{"formula": "Nb2O5", "sg": "No. 55", "xc": "HSE06", "theoretical band gap [eV]": 3.1, "expt.": "Nb2O5 (phase not stated): band gap 3.49 eV (approximate)"}
{"formula": "CaGeO3", "sg": "No. 148", "xc": "HSE06", "theoretical band gap [eV]": 5.8}
{"formula": "imiterite (HgAg2S2)", "sg": "No. 14", "xc": "r2SCAN", "theoretical band gap [eV]": 0.9}
{"formula": "Hg6(B3O6)(BO3)", "sg": "R3", "xc": "HSE06", "theoretical band gap [eV]": 3.9}